Relaxed structures from a DFT study of an extra Cl atom in amorphous Ru70Ta30

They can include metastable forms, forms that only their symmetry keeps from distorting, and reference structures, such as a clean host or a free molecule. Many lattices were held, and may come from another functional. Learned potentials proposed many of the starting structures, and made any amorphous part.

A cell of the glass with one added Cl atom (1 Cl, 70 Ru and 30 Ta atoms), relaxed in r2SCAN:
101
Lattice="11.5309 -0.0027 -0.241 -0.001 11.5664 0.2588 -0.2352 0.2482 11.3906" pbc="T T T"
Ru 9.338 1.983 -0.136
Ru 0.035 7.303 0.543
Ru 1.911 0.371 0.643
Ru 6.407 1.104 0.551
Ru 3.009 2.651 0.657
Ru 10.412 4.511 0.661
Ru 4.137 5.136 0.73
Ta 5.038 7.717 1.135
Ru 3.649 9.817 1.211
Ta 9.072 6.66 1.473
Ru 8.443 11.194 1.487
Ta 0.986 9.471 1.575
Ru 6.643 5.504 1.652
Ta 7.88 2.901 1.763
Ru 11.094 11.601 1.806
Ru 4.136 0.684 2.043
Ru 5.241 3.114 1.986
Ru 2.562 7.058 2.008
Ru 7.434 8.491 1.981
Cl 0.856 4.324 2.272
Ru 10.432 2.436 2.363
Ru 10.305 8.843 2.434
Ta 6.001 10.488 2.556
Ru 11.324 6.252 2.669
Ta 1.734 1.964 2.87
Ru 3.082 4.367 3.026
Ru 9.019 4.685 3.164
Ru 9.215 0.281 3.52
Ru 6.48 1.206 3.477
Ta 4.771 6.153 3.517
Ru 2.057 11.053 3.524
Ta 3.515 8.9 3.629
Ru 7.477 6.632 3.896
Ru 6.503 4.074 4.075
Ru 4.156 2.223 4.176
Ru 1.05 8.302 4.16
Ru 8.474 9.282 4.201
Ru 5.853 8.544 4.401
Ru 0.045 1.281 4.635
Ta 10.93 3.897 4.62
Ta 11.119 10.256 4.626
Ta 1.704 5.906 4.746
Ta 10.032 7.137 4.663
Ta 8.358 2.327 4.806
Ru 4.569 11.14 4.79
Ru 1.859 3.462 5.392
Ru 2.503 0.846 5.652
Ta 4.253 4.267 5.661
Ru 8.604 5.354 5.841
Ru 3.457 7.392 5.821
Ta 7.427 10.904 5.774
Ru 5.993 6.06 5.915
Ru 2.321 9.928 5.956
Ru 9.96 0.633 6.196
Ta 5.321 1.405 6.325
Ru 7.506 8.122 6.432
Ru 9.835 9.412 6.669
Ru 6.834 3.56 6.773
Ta 0.605 8.013 6.795
Ta 4.922 9.555 6.808
Ru 9.533 3.228 6.981
Ru -0.138 5.219 6.978
Ru 0.564 2.013 7.116
Ru 7.719 1.119 7.411
Ru 3.174 2.597 7.514
Ru 9.8 7.015 7.515
Ta 2.552 5.63 7.587
Ta 0.712 11.015 7.821
Ru 5.136 7.34 8.025
Ru 3.335 11.456 8.191
Ru 5.048 4.681 8.252
Ta 7.502 5.96 8.275
Ru 2.473 8.585 8.333
Ru 9.553 10.96 8.64
Ta 7.581 9.23 8.67
Ru 5.838 11.086 8.71
Ta 10.509 1.82 8.909
Ru 0.994 3.875 8.921
Ru 5.477 2.027 9.049
Ta 7.807 3.108 9.197
Ru 0.609 6.589 9.192
Ru 11.281 9.052 9.164
Ru 10.159 4.639 9.324
Ru 1.791 1.509 9.564
Ru 3.332 6.492 9.788
Ta 3.434 3.695 9.876
Ta 4.493 9.146 9.909
Ru 7.905 0.376 9.956
Ta 9.611 7.03 10.019
Ru 1.952 10.452 10.218
Ru 5.651 6.228 10.393
Ta 4.074 0.551 10.674
Ru 11.17 11.358 10.658
Ru 7.972 5.004 10.892
Ru 7.291 7.833 10.867
Ru 5.773 3.75 11.043
Ru 1.997 8.14 10.975
Ta 1.193 5.147 11.29
Ta 9.282 9.722 11.339
Ru 6.293 10.308 11.303
Ru 0.102 2.607 11.372

A cell of the glass after its guest was taken out (70 Ru and 30 Ta atoms), relaxed in r2SCAN:
100
Lattice="11.5309 -0.0027 -0.241 -0.001 11.5664 0.2588 -0.2352 0.2482 11.3906" pbc="T T T"
Ru 0.388 2.361 0.044
Ta 1.43 4.978 0.242
Ru 0.061 7.323 0.502
Ru 6.354 1.093 0.578
Ru 1.984 0.36 0.659
Ru 3.082 2.66 0.718
Ru 10.581 4.427 0.758
Ru 4.138 5.205 0.758
Ru 3.736 9.776 1.132
Ta 5.139 7.736 1.185
Ru 8.496 11.263 1.441
Ta 9.185 6.698 1.475
Ru 6.678 5.559 1.611
Ta 1.042 9.485 1.635
Ta 7.759 2.893 1.767
Ru 11.132 11.552 1.794
Ru 4.228 0.613 1.956
Ru 2.512 7.118 2.037
Ru 7.533 8.532 1.976
Ru 10.321 2.361 2.265
Ru 5.052 3.383 2.36
Ru 10.334 8.82 2.448
Ta 6.169 10.562 2.641
Ta 1.352 2.211 2.655
Ru 2.678 4.444 2.843
Ru -0.004 6.106 2.868
Ru 9.06 4.703 3.062
Ta 4.723 6.127 3.447
Ru 9.126 0.185 3.542
Ru 6.378 1.336 3.609
Ta 3.534 9.003 3.589
Ru 2.007 11.308 3.625
Ru 7.535 6.681 3.874
Ru 3.711 1.965 4.028
Ru 6.739 4.221 4.131
Ru 1.088 8.334 4.142
Ru 8.509 9.236 4.278
Ta 11.045 3.963 4.357
Ru 5.886 8.541 4.384
Ta 10.133 7.095 4.621
Ru -0.034 1.331 4.675
Ta 1.726 5.933 4.726
Ta 11.166 10.267 4.661
Ta 8.47 2.325 4.763
Ru 4.526 11.119 4.796
Ru 1.855 3.442 5.374
Ta 4.275 4.091 5.359
Ru 8.713 5.284 5.748
Ru 2.313 0.822 5.822
Ru 5.941 6.073 5.842
Ru 3.49 7.432 5.772
Ta 7.435 10.898 5.873
Ru 2.276 9.903 5.975
Ru 9.954 0.621 6.242
Ta 5.202 1.387 6.3
Ru 7.507 8.073 6.45
Ru 6.774 3.527 6.676
Ru 9.844 9.381 6.704
Ta 0.628 7.974 6.833
Ta 4.921 9.513 6.807
Ru -0.1 5.149 6.963
Ru 0.497 2.166 7.15
Ru 9.458 3.251 7.051
Ru 7.683 1.157 7.402
Ta 2.614 5.556 7.494
Ru 9.828 6.961 7.507
Ru 3.135 2.6 7.557
Ta 0.619 11.008 7.895
Ru 4.991 4.64 8.043
Ru 5.146 7.287 8.014
Ta 7.513 5.941 8.206
Ru 3.297 11.342 8.182
Ru 2.516 8.549 8.335
Ta 7.565 9.21 8.683
Ru 9.514 10.927 8.685
Ru 5.834 11.083 8.702
Ta 10.472 1.822 8.945
Ru 1.053 3.901 9.018
Ru 5.505 2.068 9.069
Ta 7.743 3.179 9.216
Ru 0.615 6.533 9.229
Ru 10.193 4.597 9.35
Ru -0.169 9.035 9.433
Ru 1.735 1.482 9.535
Ru 3.339 6.423 9.732
Ru 7.84 0.431 9.933
Ta 3.479 3.726 9.915
Ta 4.544 9.101 9.901
Ta 9.612 7.001 10.013
Ru 5.678 6.121 10.332
Ru 2.002 10.425 10.257
Ta 4.058 0.552 10.524
Ru 11.22 11.354 10.643
Ru 7.293 7.795 10.868
Ru 8.068 4.99 10.994
Ru 2.088 8.085 10.983
Ru 9.073 2.31 11.195
Ru 5.742 3.744 11.295
Ta 9.303 9.723 11.315
Ru 6.325 10.327 11.325

A cell of the glass with one added Cl atom (1 Cl, 70 Ru and 30 Ta atoms), relaxed in r2SCAN:
101
Lattice="11.5309 -0.0027 -0.241 -0.001 11.5664 0.2588 -0.2352 0.2482 11.3906" pbc="T T T"
Ru 6.348 1.184 0.429
Ru 1.976 0.446 0.571
Ru 10.44 4.498 0.637
Cl 11.21 7.935 0.558
Ru 4.149 5.199 0.751
Ru 2.816 2.929 0.911
Ru 3.799 9.596 0.973
Ta 5.417 7.722 1.319
Ru 11.135 0.108 1.445
Ru 8.418 11.459 1.403
Ru 6.636 5.322 1.65
Ta 8.858 6.699 1.576
Ta 1.252 9.646 1.603
Ta 7.895 2.889 1.714
Ru 4.106 0.686 1.943
Ru 5.225 3.059 1.879
Ru 2.595 6.954 2.007
Ru 7.626 8.829 2.047
Ru 10.502 2.461 2.226
Ru 11.238 6.496 2.457
Ru 10.283 9.281 2.49
Ta 5.972 10.583 2.485
Ru 0.952 4.376 2.558
Ta 1.664 1.961 2.883
Ru 3.35 4.364 3.098
Ru 8.961 4.658 3.148
Ru 9.214 0.157 3.464
Ru 6.507 1.21 3.467
Ta 3.521 8.967 3.554
Ru 2.033 11.103 3.572
Ta 4.735 6.262 3.66
Ru 7.426 6.644 3.836
Ru 6.407 4.02 4.008
Ru 4.168 2.18 4.139
Ru 1.038 8.409 4.106
Ru 5.892 8.637 4.343
Ru 8.511 9.189 4.343
Ta 10.947 3.904 4.467
Ru -0.015 1.336 4.616
Ta 1.697 5.972 4.588
Ta 10.105 7.113 4.591
Ta 8.39 2.33 4.74
Ta 11.135 10.305 4.73
Ru 4.536 11.147 4.751
Ru 1.869 3.523 5.332
Ru 2.476 0.89 5.689
Ta 4.276 4.229 5.716
Ru 8.591 5.418 5.827
Ru 3.423 7.465 5.799
Ta 7.414 10.921 5.78
Ru 5.971 6.051 5.991
Ru 2.317 9.956 5.961
Ru 9.948 0.634 6.182
Ta 5.301 1.402 6.298
Ru 7.479 8.091 6.445
Ru 11.381 5.259 6.563
Ru 6.816 3.617 6.741
Ta 0.617 8 6.745
Ru 9.81 9.388 6.716
Ta 4.91 9.53 6.805
Ru 9.476 3.26 6.915
Ru 0.503 2.117 7.032
Ru 7.697 1.155 7.367
Ru 3.12 2.611 7.52
Ta 2.565 5.619 7.535
Ru 9.779 6.997 7.585
Ta 0.715 11.052 7.81
Ru 5.046 7.3 8.059
Ru 3.345 11.427 8.193
Ta 7.486 5.998 8.335
Ru 5.005 4.643 8.372
Ru 2.435 8.564 8.368
Ru 9.514 10.969 8.644
Ta 7.582 9.214 8.672
Ru 5.833 11.046 8.667
Ta 10.464 1.855 8.828
Ru 0.972 3.887 8.832
Ru 5.393 2.01 9.031
Ru 0.616 6.544 9.037
Ru 11.337 9.089 9.041
Ta 7.743 3.168 9.145
Ru 1.69 1.423 9.41
Ru 10.146 4.622 9.356
Ru 3.266 6.452 9.83
Ru 7.842 0.508 9.863
Ta 3.253 3.659 9.963
Ta 4.464 9.028 9.977
Ta 9.768 7.025 10.091
Ru 1.899 10.417 10.212
Ru 5.632 6.351 10.469
Ta 4.044 0.494 10.572
Ru 11.182 11.445 10.602
Ru 5.755 3.81 10.931
Ru 7.959 5.117 10.867
Ru 7.412 7.912 10.879
Ru 1.713 7.995 11.003
Ru 9.12 2.344 11.172
Ru 0.11 2.671 11.327
Ta 1.017 5.288 11.306
Ta 9.183 9.941 11.257
Ru 6.325 10.392 11.279

A cell of the glass with one added Cl atom (1 Cl, 70 Ru and 30 Ta atoms), relaxed in r2SCAN:
101
Lattice="11.5488 0.2423 -0.2556 0.2432 11.6924 0.1733 -0.2446 0.166 11.2728" pbc="T T T"
Ru 10.128 3.706 0.165
Ta 9.606 6.302 0.445
Ta 4.016 10.712 0.419
Ru 5.822 0.807 0.467
Ta 9.627 9.377 0.664
Ru 8.579 11.836 0.772
Ru 1.12 2.894 0.858
Ta 0.695 7.33 0.876
Ru 10.983 0.956 0.993
Ru 4.933 8.112 0.974
Ru 7.639 4.767 1.146
Ru 2.055 0.723 1.546
Ru 7.691 7.767 1.484
Ru 3.319 4.245 1.865
Cl 1.973 10.125 1.904
Ta 5.761 2.837 2.044
Ru 2.889 6.836 1.97
Ru 6.458 10.133 1.984
Ru 8.604 2.426 2.066
Ru 0.642 5.047 2.155
Ta 5.535 5.895 2.284
Ru 11.311 9.931 2.319
Ru 10.336 7.361 2.586
Ru 4.342 0.154 2.71
Ru 9.72 4.667 2.797
Ru 7.066 0.517 2.92
Ta 11.239 2.646 2.982
Ta 3.918 9.295 3.238
Ru 9.883 11.941 3.255
Ta 2.966 2.386 3.427
Ta 8.652 9.537 3.429
Ru 6.15 8.069 3.588
Ru 7.342 4.256 3.839
Ta 1.181 7.655 3.795
Ru 8.342 6.619 4.015
Ta 1.489 11.498 4.085
Ru 4.713 4.423 4.178
Ru 2.121 4.86 4.24
Ru 3.834 6.915 4.427
Ru 5.384 1.902 4.459
Ru 11.233 5.803 4.558
Ta 8.112 2.045 4.827
Ru 11.184 10.182 4.966
Ta 5.957 10.724 4.965
Ru 3.457 0.474 5.342
Ru 10.193 7.978 5.257
Ru 10.532 0.977 5.356
Ru 1.298 2.107 5.395
Ru 6.232 6.207 5.532
Ru 2.502 9.295 5.468
Ru 8.528 11.083 5.461
Ta 10.53 3.615 5.71
Ru 7.568 8.536 5.776
Ru 4.974 8.554 5.924
Ru 1.678 6.794 6.135
Ru 6.13 3.547 6.219
Ru 8.362 4.748 6.279
Ru 3.602 3.063 6.382
Ru 1.445 11.302 6.711
Ru 6.234 0.849 6.783
Ta 3.863 5.666 6.75
Ru 1.214 4.256 6.975
Ru 10.939 6.414 7.147
Ru 9.547 9.437 7.326
Ru 4.178 10.628 7.323
Ta 8.919 0.63 7.432
Ru 0.617 8.797 7.361
Ta 8.532 6.897 7.59
Ru 3.25 8.198 7.79
Ru -0.022 1.699 7.875
Ta 6.919 10.114 7.929
Ta 2.563 1.498 8.027
Ru 7.882 2.86 8.017
Ru 6.044 7.526 7.966
Ru 10.154 4.168 8.216
Ta 6.134 4.99 8.388
Ru 11.359 11.244 8.44
Ru 5.261 2.555 8.601
Ta 1.579 6.426 8.767
Ru 3.278 4.123 8.874
Ta 2.221 10.24 9.15
Ru 6.921 0.696 9.416
Ta 10.912 8.558 9.374
Ta 0.81 3.475 9.628
Ru 4.773 9.088 9.647
Ru 4.606 11.88 9.572
Ru 8.274 5.195 9.704
Ru 4.094 6.5 9.741
Ru 9.212 10.778 9.741
Ru 8.281 8.231 9.784
Ru 11.007 5.99 9.891
Ta 9.891 1.676 10.02
Ru 1.064 0.821 10.24
Ta 7.276 2.931 10.727
Ta 6.353 6.789 10.725
Ru 2.451 8.218 10.702
Ta 6.648 10.089 10.85
Ru 4.986 4.258 10.967
Ta 3.272 2.354 11.052
Ru 2.071 5.396 11.074
Ru 0.245 10.13 11.219

A cell of the glass with one added Cl atom (1 Cl, 70 Ru and 30 Ta atoms), relaxed in r2SCAN:
101
Lattice="11.5488 0.2423 -0.2556 0.2432 11.6924 0.1733 -0.2446 0.166 11.2728" pbc="T T T"
Ru 9.964 3.572 0.065
Ta 9.616 6.33 0.324
Ta 4.121 10.759 0.342
Ru 5.83 0.806 0.485
Ta 0.9 3.159 0.541
Ru 8.352 0.188 0.588
Ta 9.537 9.374 0.624
Ta 0.622 7.526 0.842
Ru 4.946 8.178 0.883
Ru 11.327 0.729 1.034
Ru 7.521 4.813 1.042
Ru 7.658 7.768 1.421
Ru 2.28 1.265 1.47
Ru 1.99 10.296 1.54
Ru 3.228 4.18 1.774
Ru 2.853 6.92 1.847
Ta 5.696 2.855 1.968
Ru 6.472 10.164 1.976
Ru 8.513 2.533 2.073
Ta 5.406 5.907 2.117
Ru 0.587 5.175 2.186
Ru 11.165 10.071 2.312
Ru 9.637 4.849 2.5
Ru 10.308 7.447 2.548
Ru 4.283 0.139 2.693
Ta 11.226 2.668 2.769
Ru 7.085 0.569 2.938
Ru 9.633 0.404 3.092
Ta 3.875 9.374 3.096
Ta 8.616 9.572 3.416
Ru 6.093 8.038 3.507
Ta 2.984 2.475 3.572
Ru 7.327 4.313 3.747
Ta 1.153 7.827 3.684
Ru 8.347 6.648 3.943
Ta 1.558 11.469 3.876
Ru 4.709 4.502 4.088
Ru 2.046 4.866 4.239
Ru 3.755 6.93 4.307
Ru 5.442 1.958 4.423
Ru 11.027 5.792 4.521
Ru 11.052 10.215 4.935
Ta 5.904 10.777 4.922
Ta 8.044 2.167 4.971
Cl 10.517 3.429 5.065
Ru 3.388 0.517 5.28
Ru 10.14 7.974 5.274
Ru 1.147 2.078 5.358
Ru 2.463 9.348 5.384
Ru 8.485 11.198 5.401
Ru 10.514 0.865 5.49
Ru 6.285 6.254 5.511
Ru 7.499 8.647 5.693
Ru 4.894 8.56 5.811
Ru 1.566 6.843 6.034
Ru 6.175 3.7 6.129
Ru 8.607 4.822 6.186
Ru 3.593 3.161 6.261
Ta 3.854 5.818 6.655
Ru 1.451 11.298 6.653
Ru 6.107 0.884 6.784
Ta 1.178 4.225 6.775
Ru 10.924 6.253 7.202
Ru 0.532 8.822 7.303
Ru 9.477 9.531 7.264
Ru 4.132 10.641 7.253
Ta 8.447 6.987 7.406
Ta 8.821 0.687 7.451
Ru 3.159 8.28 7.712
Ta 6.86 10.182 7.844
Ta 2.562 1.501 7.883
Ru -0.044 1.651 7.945
Ru 7.897 2.939 7.931
Ru 5.995 7.638 7.874
Ru 10.23 3.999 8.298
Ta 6.166 5.09 8.301
Ru 11.271 11.227 8.344
Ru 5.214 2.669 8.487
Ru 3.27 4.301 8.691
Ta 1.563 6.504 8.746
Ta 2.151 10.321 9.129
Ru 4.403 0.287 9.25
Ta 10.785 8.414 9.271
Ru 6.893 0.805 9.416
Ru 1.071 3.395 9.422
Ru 8.356 5.27 9.554
Ru 4.079 6.629 9.603
Ru 4.739 9.194 9.553
Ru 8.198 8.26 9.675
Ru 9.111 10.759 9.668
Ru 11.153 5.799 9.946
Ta 9.908 1.51 10.114
Ru 1.156 0.75 10.259
Ta 7.201 3.017 10.616
Ta 6.336 6.826 10.637
Ru 2.434 8.338 10.698
Ta 3.426 2.391 10.766
Ta 6.633 10.145 10.8
Ru 4.918 4.416 10.867
Ru 2.155 5.579 11.036
Ru 0.017 10.081 11.021

A cell of the glass with one added Cl atom (1 Cl, 70 Ru and 30 Ta atoms), relaxed in r2SCAN:
101
Lattice="11.7576 -0.0769 0.1308 -0.0776 11.8191 0.1253 0.1297 0.1195 10.9667" pbc="T T T"
Ru 9.769 7.586 0.386
Ru 7.559 2.991 0.473
Ru 0.806 7.574 0.604
Ru 11.26 1.322 0.759
Ta 2.384 9.642 0.879
Ru 11.554 4.091 0.999
Ru 3.733 4.54 1.084
Ta 8.52 9.736 1.082
Ru 3.434 7.234 1.274
Ru 3.508 0.406 1.443
Ta 6.166 4.886 1.479
Ru 5.236 10.758 1.462
Ru 7.429 0.567 1.62
Ta 1.726 2.572 1.611
Ru 8.849 5.136 1.702
Ru 5.179 2.461 1.942
Ta 6.259 7.795 1.859
Ta 9.678 2.599 2.176
Ru 1.69 5.464 2.165
Ru 0.919 11.526 2.151
Ta 11.004 6.269 2.383
Ta 11.285 9.215 2.439
Ru 9.932 11.418 2.394
Ru 8.684 7.81 3.064
Ru 4.24 8.907 3.174
Ru 6.803 10.066 3.196
Ru 7.525 3.236 3.286
Ru 1.697 7.805 3.275
Ru 4.278 6.145 3.471
Ru 11.767 3.683 3.621
Ru 2.994 3.764 3.597
Ru 7.058 5.959 3.62
Ru 2.848 1.184 3.68
Ta 5.936 1.007 3.834
Ta 0.091 1.236 3.873
Ru 8.538 0.446 4.036
Ta 2.116 10.24 3.982
Ru 9.637 5.379 4.285
Ru 5.389 3.95 4.434
Ru 10.933 7.844 4.631
Ru 9.031 9.729 4.638
Ta 1.166 5.757 4.784
Ru 4.429 11.049 4.846
Ru 9.533 2.458 4.877
Ta 6.453 8.414 4.976
Ru 11.447 10.597 5.023
Ta 3.402 7.666 5.509
Ru 1.649 2.876 5.631
Ru 5.681 6.247 5.844
Ru 6.915 10.963 5.793
Ta 4.112 2.164 5.884
Ta 7.883 4.375 5.855
Ru 3.345 5.088 5.856
Ru 8.505 7.185 5.933
Ru 1.079 8.593 6.027
Ru 6.91 1.907 6.122
Ru 10.985 3.965 6.079
Ru 2.046 11.866 6.061
Ru 11.564 1.318 6.528
Ta 9.288 11.787 6.636
Ta 11.009 6.537 6.92
Ru 10.202 9.098 6.852
Ru 5.574 4.044 7.112
Cl 3.52 9.306 7.379
Ta 4.989 11.281 7.457
Ru 9.56 2.347 7.743
Ru 1.71 6.303 7.712
Ta 7.646 9.355 7.659
Ta 0.068 10.896 7.742
Ta 0.51 4.017 7.942
Ru 9.271 4.973 7.99
Ta 2.369 1.201 8.12
Ru 3.134 3.685 8.111
Ta 6.965 6.31 8.144
Ru 4.262 6.058 8.185
Ru 7.524 0.417 8.254
Ru 5.056 1.789 8.287
Ru 5.418 8.434 8.436
Ta 7.416 3.151 8.755
Ru 9.354 7.488 8.768
Ru 2.019 10.214 8.989
Ru 11.245 1.029 9.169
Ta 0.122 8.298 9.189
Ru 9.444 10.332 9.256
Ru 2.931 7.788 9.708
Ru 5.286 4.183 9.754
Ru 11.221 5.786 9.808
Ru 4.125 11.495 9.94
Ru 1.15 2.924 9.989
Ta 10.045 3.488 10.147
Ta 2.185 5.403 10.277
Ru 7.393 8.208 10.318
Ru 6.832 10.703 10.267
Ru 8.18 5.696 10.379
Ru 1.818 0.4 10.524
Ta 9.081 0.74 10.519
Ru 5.349 6.597 10.502
Ru 3.657 2.42 10.632
Ta 6.001 1.31 10.658
Ru 4.886 9.113 10.803
Ru 11.593 10.372 10.995
